Computed values

At the r2SCAN level, the (112̄) face of monoclinic Y₂Al₃Si₂ (C2/m) (terminated by Si over Y₂Al₃) shows an outer atoms move out from slab middle (Si) of 0.05 Å.